Calculations on substitutional phosphorus on the nitrogen site (PN) (site 5 of 7) in TiZr3Hf3N7 [I4mm] (x_P = 14.3%) with rev-vdW-DF2 yield a density of states within about 0.4 eV of the Fermi level of 0.364 states/eV per atom.

With AM05, we obtain for OsScGe [P-62m] a density of states within about 0.4 eV of the Fermi level of 0.294 states/eV per atom.

Calculations on substitutional gadolinium on the titanium site (GdTi) (6-fold site) in epsilon-TiO (1 of 18 replaced) with PBEsol yield a density of states within about 0.4 eV of the Fermi level of 0.164 states/eV per atom, a spin polarisation near the Fermi level of -2.45 %, a net spin moment of the cell of 6.91 μB and a largest spin moment on one atom of 6.777 μB.

Calculations on NiSr2O3Cl [P4/nmm] with r²SCAN+rVV10 yield a density of states within about 0.4 eV of the Fermi level of 0.261 states/eV per atom, a spin polarisation near the Fermi level of 53.36 % and a largest spin moment on one atom of 0.934 μB.

Calculations on substitutional mercury on the zinc site (HgZn) (site 2 of 3) in Zn9Mg2Ca [C2/m] (1 of 27 replaced) with r²SCAN+SOC yield a density of states within about 0.4 eV of the Fermi level of 0.267 states/eV per atom.

Calculations on a neutral Al vacancy in Zr5AlSn2 [C2/c] (32-atom cell) with SG4 yield a density of states within about 0.4 eV of the Fermi level of 1.096 states/eV per atom.

Calculations on substitutional rhodium on the palladium site (Rh_Pd) in A15 PdV3 [Pm-3n] (1 of 8 replaced) with PBEsol yield a density of states within about 0.4 eV of the Fermi level of 1.298 states/eV per atom.

With PBEsol, we obtain for Ga6ScLa [P4/mmm] a density of states within about 0.4 eV of the Fermi level of 0.442 states/eV per atom.